Calculated properties

With r2SCAN+rVV10, we obtain for Rb₅Ba₄Ta₄O₁₆ (space group Cmmm) a volume of 19 Å³/atom. Calculations on Na₂PdSe₂ (space group Cmc2₁) with r2SCAN+rVV10 yield a volume of 22 Å³/atom. Calculations on Co2GaGe (space group P21) with r2SCAN yield a volume of 12 Å³/atom. With r2SCAN, we obtain for Mg6Rh (space group Cmcm) a volume of 20 Å³/atom.